DFT results

Calculations on the (110) surface of cubic Ni24Ir5 (I-43m) with r²SCAN yield a surface energy γ of 2.3 J/m2.